Simulation summary

B3LYP-D4/C-PCM gives the third transition state in the aqueous cleavage of the Si-C bond of Si(OH)3-CH2SiH3 (a cluster model of SiC or SiCO) by acid hydrolysis with H3O⁺ (3 further explicit waters, etchant at 1 mol/L, dissociative path; at this point: H transfer) a Si-C bond distance (bond to the leaving group) of 3.884 Å and an absolute value of the imaginary frequency of 344 cm^-1.
r2SCAN with spin–orbit coupling + Boltzmann transport with a constant mean free path predicts that A15 Mo₃Pt in Pm-3n (r2SCAN-relaxed structure) (remark: not checked against measurements; the lattice has imaginary phonons at 295 K in one or more functionals) has a three-axis average of the transverse orbital MR at a field-mean free path product of 100 T nm of 3.6 %, a three-axis average of the transverse orbital MR at a field-mean free path product of 1000 T nm of 71 %, a longitudinal orbital MR (three-axis average, field × mean free path = 100 T nm) of 1.3 % and a longitudinal orbital MR (three-axis average, field × mean free path = 1000 T nm) of 21 %.